Within r²SCAN+rVV10 shifted to the HSE06 gap, monoclinic Bi₄SnS₇ in #11 is found to have a refractive index at long wavelengths of 3.45, an electronic permittivity of 11.9, a refractive index at 589 nm of 4.24, a birefringence at long wavelengths of 0.357, a birefringence at 589 nm of 0.594 and an onset of direct absorption at 1 per μm of 1.70 eV.
Within DFT (r2SCAN), rhombohedral Sc₂HfRh₄Zn in #166 is found to have an electrons per atom (filled shells, Zn 3d) of 10 and a band centre from the Fermi level (filled shells, Zn 3d) of -7.23 eV.
Within DFT (r2SCAN), monoclinic Sc₅Te in #8 is found to have an electrons per atom (filled shells, Sc 3d) of 1.9, a band centre from the Fermi level (filled shells, Sc 3d) of -0.91 eV, an electrons per atom (filled shells, Te 5s) of 1.7, a band centre from the Fermi level (filled shells, Te 5s) of -12.52 eV, an electrons per atom (filled shells, Te 5p) of 4.6 and a band centre from the Fermi level (filled shells, Te 5p) of -4.35 eV.
Within r²SCAN+rVV10, monoclinic C₈H₁₄O₁₂Sr₂ in #14 is found to have an electron mass (at 7° from the normal to the bc plane) of 3.1 m_e, an electron mass (along b) of 4.7 m_e and an electron mass (at 7° from c) of 16 m_e.
Within DFT (r2SCAN), orthorhombic BaGaN in #63 is found to have a bulk modulus of 55 GPa.
Within DFT (r2SCAN), tetragonal Sr₂Pt₄Ga₃Ge in #115 is found to have a formation energy of -0.91 eV per atom.
orthorhombic IrIn₃ in #62 was studied in DFT (r2SCAN), where its resistivity times mean free path along worst axis equals 22.7 ×10⁻¹⁶ Ω m².
tetragonal Sr₂FeCrAsO₃ in #129 was studied in r²SCAN shifted to the HSE06 gap, where its calculated onset above band gap equals 0.11 eV, its onset of direct absorption at 10 per μm equals 2.20 eV, its direct absorption at 589 nm equals 3.7 per μm and its efficiency of an ideal solar cell 0.5 μm thick by direct absorption equals 28.4 %.